DFT results

Crystal & Space group & measured & Functional & Result \\
\hline
IrTe2 & C2/m, #12 & IrTe2 (P-3m1): density = 10.3 g/cm³ (X-ray density) & r2SCAN & ρ_calc 10.21 g/cc; signed distance to the hull of all other phases (positive above) -60 meV atom⁻¹; atomization energy per atom 4.23 eV/atom; DOS at EF 0.17 per eV per atom \\
La2MgGa2O7 & P-421m, #113 & - & r2SCAN & ρ_calc 5.33 g/cc; signed distance to the hull of all other phases (positive above) 59 meV atom⁻¹; atomization energy per atom 5.84 eV/atom \\
CrB-type CaSi & - & density = 2.39 g/cm³ & r2SCAN+rVV10 & ρ_calc 2.41 g/cc; atomization energy per atom 4.14 eV/atom; DOS at EF 0.376 per eV per atom \\
LuAsTe & Cmcm, #63 & - & PBE & ρ_calc 7.08 g/cc; signed distance to the hull of all other phases (positive above) 58 meV atom⁻¹; atomization energy per atom 4.19 eV/atom; DOS at EF 0.31 per eV per atom \\
Ba2Rh3In & P63/mmc, #194 & - & r2SCAN & ρ_calc 8.76 g/cc; signed distance to the hull of all other phases (positive above) 65 meV atom⁻¹; atomization energy per atom 4.07 eV/atom; DOS at EF 0.56 per eV per atom \\
NaBO2 & I-42d & NaBO2 (R-3c): density = 2.5 g/cm³ & r2SCAN & ρ_calc 3.24 g/cc; signed distance to the hull of all other phases (positive above) 75 meV atom⁻¹; atomization energy per atom 5.60 eV/atom \\
Gd3Sc3Pd2Ge & P-62m, #189 & - & PBE & ρ_calc 6.99 g/cc; signed distance to the hull of all other phases (positive above) 75 meV atom⁻¹; atomization energy per atom 4.43 eV/atom; DOS at EF 1.31 per eV per atom \\
UAu4Cd2 & I4/mmm, #139 & - & r2SCAN & ρ_calc 14.63 g/cc; signed distance to the hull of all other phases (positive above) -43 meV atom⁻¹; atomization energy per atom 3.41 eV/atom; DOS at EF 0.48 per eV per atom \\